DFT results

Task: estimate the TM result for WAlO4 (010) (P2_1/c, monoclinic) (thickness t = 4.5 Å).
Answer: work function 4.6 eV

Task: estimate the LDA result for La3N2S (P-3m1, trigonal).
Answer: density of electronic states g(E) within roughly 0.4 eV on either side of the Fermi level 0.225 states/eV per atom

Q: What does vdW-DF2 give for BaAuSbTe3 (010) (P2_1/m, monoclinic) (thickness t = 11.1 Å) (remark: doubtful: it includes the strain energy of another functional's geometry)?
A: The γ_surf is 0.3 J/m2.

Task: estimate the PBEsol result for the (001) surface of Ca2AgIn (Pmma) (10.5 Å film).
Answer: avg. NN distance rNN 3.143 Å, film thickness t from the outermost nuclear positions 8.160 Å and minimum nearest-neighbour distance 3.079 Å

Q: What does PET-OMat-S (machine-learned potential) give for Sr2Fe2OSe2F2 (I4/mmm)?
A: The atomic volume is 18 Å³/atom.

Q: What does r2SCAN give for the Zn_Al defect (next to 2 Al and 10 Ni) in Ni13Al3 (Amm2, orthorhombic) (1 in every 6 substituted)?
A: The density of electronic states g(E) within roughly 0.4 eV on either side of the Fermi level is 1.031 states/eV per atom, the DOS spin polarization near EF is -55.92 %, the total spin moment per cell is 12.29 Bohr magnetons and the maximum site-projected spin moment is 0.592 Bohr magnetons.

Q: What does r2SCAN give for the (100) surface of SrRuIrGa2 (I-4m2) (6.4 Å film)?
A: The calculated band gap is 0.0 eV.

Q: What does rSCAN give for the Hg_Al defect in In2AlAs3 (Cm, monoclinic) (1 in every 5 substituted)?
A: The calculated widest gap in the density of states around EF is 0.536 eV and the calculated gap between the highest occupied and lowest unoccupied levels is 0.000 eV.

Task: estimate the PBEsol+DMFT result for the (101) surface of La3Cr2N6 (I4/mmm) (7.5 Å film).
Answer: calculated band gap 0.0 eV

Q: What does r2SCAN give for IrRhZnGa (110) (F-43m, cubic) (thickness t = 6.3 Å)?
A: The γ_surf is 1.9 J/m2.

Task: estimate the AM05 result for the (110) surface of Ti4Ta2C5 (C2/m) (13.3 Å film) (remark: doubtful: it includes the strain energy of another functional's geometry).
Answer: γ_surf 3.3 J/m2

Task: estimate the vdW-DF-cx result for SrVZnF6 (P312, trigonal) (remark: doubtful: it includes the strain energy of another functional's geometry).
Answer: ΔEf -3.1 eV atom⁻¹

Task: estimate the optB88-vdW result for Ga substituting for Zn in La2Pt3Zn2 (P21/m) (1 in 8) (remark: doubtful: it includes the strain energy of another functional's geometry).
Answer: ΔE_sub -0.2 eV

Task: estimate the SevenNet-0 (machine-learned potential) result for the Ti_Co⁰ defect in Ti2CoAl (I4/mmm, tetragonal) (vs. pure elements, 32 atoms/cell).
Answer: E_f 1.7 eV

Q: What does r2SCAN give for Rb4K4Ag4AsP3 (Cm, monoclinic)?
A: The atomic volume is 30 Å³/atom.

Q: What does PET-MAD-S 1.6 (machine-learned potential) give for Zr4ZnSb (P4/mcc, tetragonal) (remark: without LO-TO splitting)?
A: The ω_max(Γ) is 249 cm^-1.

Q: What does PBEsol give for Ru2CoAl3 (P4/mmm, tetragonal)?
A: The atomic volume is 13 Å³/atom.

Task: estimate the LDA result for the Cl_S defect (next to 4 Zn) in Mg2Zn3S4Se (I-4m2, tetragonal) (1 in every 12 substituted) (remark: doubtful: it includes the strain energy of another functional's geometry).
Answer: ΔE_sub 1.8 eV

Task: estimate the PBEsol result for Sc2CrC2 (001) (C2/m, monoclinic) (thickness t = 22.0 Å).
Answer: calculated band gap 0.0 eV

Q: What does r2SCAN give for the (100) surface of Ti4Mo (I4/m) (7.2 Å film)?
A: The calculated band gap is 0.0 eV.

Q: What does PBEsol give for a neutral Ir interstitial in Ti2Ir2Au (P4/mbm) (30-atom cell, from the pure elements) (remark: doubtful)?
A: The E_f is 2.6 eV.

Task: estimate the LDA result for TiFeCuAl (F-43m, cubic).
Answer: density of electronic states g(E) within roughly 0.2 eV on either side of the Fermi level 0.788 states/eV per atom and average electron speed at the Fermi level 3.211 10⁵ m/s

Task: estimate the r2SCAN result for Mg3Zn4Cd2Se9 (Cm, monoclinic).
Answer: conduction-band effective mass 0.14 m_0

Task: estimate the HSE06 result for HfZrW2Ag2 (Imma, orthorhombic).
Answer: calculated band gap 0.0 eV

Task: estimate the SCAN+rVV10 result for a neutral F interstitial in RbHgBiBr6 (P312) (27-atom cell, from the pure elements) (remark: doubtful: it includes the strain energy of another functional's geometry).
Answer: E_f -1.5 eV

Task: estimate the HSEsol result for SrAuCuGe2 (100) (I-4m2, tetragonal) (thickness t = 4.3 Å).
Answer: density of electronic states g(E) within roughly 0.2 eV on either side of the Fermi level 0.542 states/eV per atom

Task: estimate the HSE06 result for the Zn_Ga defect (site 1 of 2) in InGa3Al2As6 (C2, monoclinic) (1 in every 12 substituted) (remark: doubtful: it includes the strain energy of another functional's geometry).
Answer: ΔE_sub 1.1 eV

Task: estimate the rSCAN result for V14PdIr (Pm-3m) (remark: doubtful: it includes the strain energy of another functional's geometry).
Answer: ΔEf -0.2 eV atom⁻¹

Q: What does LDA give for Sc5GeS5 (010) (C2/m, monoclinic) (thickness t = 7.8 Å) (remark: doubtful: it includes the strain energy of another functional's geometry)?
A: The γ_surf is 0.8 J/m2.

Task: estimate the PET-OMAD-S (machine-learned potential) result for the Na_Ta defect in C15 TaV2 (Fd-3m, cubic) (1 in every 8 substituted).
Answer: ΔE_sub 4.1 eV

Q: What does MS-PBEl give for the (11-20) surface of KPtO6I (P312) (10.4 Å film)?
A: The electron affinity χ is 5.1 eV.

Task: estimate the HSE06 result for RbPtO6I (11-20) (P312, trigonal) (thickness t = 10.4 Å).
Answer: γ_surf 1.1 J/m2